Calculated properties

compound; system; method; θ_min(O–Zr–O) [deg]; max. bond angle O-Zr-O [deg]
gaseous ZrCp(OH)3⁺; doublet, cation of: (cyclopentadienyl)trihydroxozirconium; ωB97X-D3(BJ); 108; 112